{"compound": "Rh", "space_group": "Fm3̄m, cubic", "system": "freestanding NW (wire axis ∥ [111], D = 0.43 nm), 7-atom repeat unit", "method": "r2SCAN", "remark": "this method missed its lab check on elements' work functions; magnetic here, unlike the bulk, perhaps spuriously", "work function [eV]": 4.21}
{"compound": "clean Cu(110) surface after uptake of 22.3 H atoms/nm²", "system": "0.72 nm² supercell", "method": "RPBE//r²SCAN+rVV10", "remark": "r2SCAN+rVV10 missed its lab check on level shifts", "work function [eV]": 5.48, "change in work function from the unmodified surface [eV]": 1.19}
{"compound": "V lattice-matched in-plane to an Al(110) substrate", "system": "2 ML", "method": "r²SCAN+rVV10", "work function [eV]": 3.97, "shortest distance from the first layer to substrate Al [Å]": 2.74, "magnitude of the top layer's Hirshfeld spin moment per atom [μB]": 2.47, "top layer's d-band centre relative to the Fermi level [eV]": 1.00}
{"compound": "AlCo", "space_group": "Pm3̄m, cubic", "system": "freestanding 0.8 nm (110) film, 4 atomic planes, ordered array of 8.9 H adatoms per nm² on the upper surface", "method": "PBEsol", "remark": "this method missed its lab check on elements' work functions", "work function (mean of the top and bottom faces) [eV]": 4.82}
{"compound": "adlayer of RhCp on Si-terminated MnP-type RhSi(011) (axes b < a < c)", "system": "supercell area of 1.58 nm²", "method": "rev-vdW-DF2", "remark": "the surface itself rearranges", "work function (4.4 per nm²) [eV]": 4.12, "mean Bader charge per adsorbate (4.4 per nm²) [e]": -0.42}
{"compound": "BH on Mo(111)", "system": "supercell area of 1.2 nm²", "method": "rev-vdW-DF2", "work function (0.8 per nm²) [eV]": 4.30, "mean Bader charge per adsorbate (0.8 per nm²) [e]": -0.76, "work function (5.8 per nm²) [eV]": 4.66, "mean Bader charge per adsorbate (5.8 per nm²) [e]": -0.67, "work function (8.3 per nm²) [eV]": 4.76, "mean Bader charge per adsorbate (8.3 per nm²) [e]": -0.65}
{"compound": "Al(CH₃) on Ir(211)", "system": "supercell area of 1.09 nm²", "method": "rev-vdW-DF2", "work function (0.9 per nm²) [eV]": 5.41, "mean Bader charge per adsorbate (0.9 per nm²) [e]": 1.38, "work function (2.7 per nm²) [eV]": 5.24, "mean Bader charge per adsorbate (2.7 per nm²) [e]": 1.38, "work function (3.7 per nm²) [eV]": 5.18, "mean Bader charge per adsorbate (3.7 per nm²) [e]": 1.37}
{"compound": "an adlayer of atomic Cl on Al-terminated Al3Ta(110)", "system": "1.4 nm² cell", "method": "rev-vdW-DF2", "work function (0.7 per nm²) [eV]": 4.26, "mean Bader charge per adsorbate (0.7 per nm²) [e]": -0.88, "work function (2.9 per nm²) [eV]": 4.80, "mean Bader charge per adsorbate (2.9 per nm²) [e]": -0.87, "work function (4.3 per nm²) [eV]": 5.03, "mean Bader charge per adsorbate (4.3 per nm²) [e]": -0.86}
{"compound": "pseudomorphic Mg on bare TiC(100)", "system": "3 monolayers", "method": "r²SCAN+rVV10", "work function [eV]": 3.83, "shortest distance from the first layer to substrate C [Å]": 2.19, "magnitude of the top layer's Hirshfeld spin moment per atom [μB]": 0.00}
{"compound": "pseudomorphic Ag on clean TiC(100)", "system": "3 ML", "method": "r²SCAN+rVV10", "work function [eV]": 4.40, "shortest distance from the first layer to substrate C [Å]": 2.23, "Bader charge per atom of the first layer [e]": -0.01, "magnitude of the top layer's Hirshfeld spin moment per atom [μB]": 0.00, "top layer's d-band centre relative to the Fermi level [eV]": -4.12}
{"compound": "an adlayer of CO on Si-terminated hexagonal MoSi2(10-11)", "system": "1.07 nm² cell", "method": "rev-vdW-DF2", "work function (7.5 per nm²) [eV]": 6.12, "mean Bader charge per adsorbate (7.5 per nm²) [e]": -0.68, "work function (9.4 per nm²) [eV]": 6.42, "mean Bader charge per adsorbate (9.4 per nm²) [e]": -0.72}
{"compound": "Al lattice-matched in-plane to an W(110) substrate", "system": "3 ML", "method": "r²SCAN+rVV10", "work function [eV]": 4.05, "shortest distance from the first layer to substrate W [Å]": 2.66, "Bader charge per atom of the first layer [e]": 0.67, "magnitude of the top layer's Hirshfeld spin moment per atom [μB]": 0.00}